r2SCAN meta-GGA run on RbRuO2 in Cmcm finished: formation energy = -1.21 eV/atom
r2SCAN meta-GGA run on Ti7B3 in C2/m finished: formation energy = -0.49 eV/atom
r2SCAN meta-GGA run on Be2TiO4 in C2/c finished: formation energy = -3.03 eV/atom
r2SCAN meta-GGA run on Ba2SnMo2N4 in Immm finished: formation energy = -0.56 eV/atom
r2SCAN meta-GGA run on Ti3MoN5 in C2/m finished: formation energy = -1.46 eV/atom
r2SCAN+rVV10 run on AlZrMoS5 in Cm finished: formation energy = -1.32 eV/atom
r2SCAN meta-GGA run on Mo7B2 in P21/m finished: formation energy = -0.15 eV/atom
r2SCAN meta-GGA run on Li2MoTe3 in Cm finished: formation energy = -0.57 eV/atom
r2SCAN+rVV10 run on GeMoO5 in Pnma finished: formation energy = -1.91 eV/atom
HSE06 hybrid DFT run on W10O3N15 in P3m1 finished: formation energy = -0.57 eV/atom
r2SCAN meta-GGA run on NiPd2Zn in I4/mmm finished: formation energy = -0.28 eV/atom
r2SCAN meta-GGA run on CoNiAl3 in P3m1 finished: formation energy = -0.50 eV/atom
r2SCAN meta-GGA run on Cu2IrO5 in Pnna finished: formation energy = -0.70 eV/atom
r2SCAN meta-GGA run on CuMgMo2N2 in P6_3/mmc finished: formation energy = -0.47 eV/atom
r2SCAN+U+rVV10 run on PbMnZrO5 in R-3 finished: formation energy = -2.44 eV/atom
r2SCAN meta-GGA run on Ti4RuGe in P-3m1 finished: formation energy = -0.54 eV/atom
r2SCAN+rVV10 run on In2SiS5 in P2_1/c finished: formation energy = -0.69 eV/atom
r2SCAN+U run on NiGeRuO5 in P-1 finished: formation energy = -1.40 eV/atom
r2SCAN+rVV10 run on Cu3SiTe in R-3m finished: formation energy = 0.19 eV/atom
r2SCAN meta-GGA run on ThCoC in P4_2/mmc finished: formation energy = -0.31 eV/atom
r2SCAN+rVV10 run on BiRh3S6 in P2_1/c finished: formation energy = -0.56 eV/atom
r2SCAN meta-GGA run on InW2N5 in Cmcm finished: formation energy = -0.20 eV/atom
HSEsol run on VO in Pmmn finished: formation energy = -2.50 eV/atom; vs expt.: VO (face-centred cubic, Fm-3m): formation enthalpy = -431.8 kJ/mol (298 K)
r2SCAN meta-GGA run on Mg2ScNbO6 in R3 finished: formation energy = -3.19 eV/atom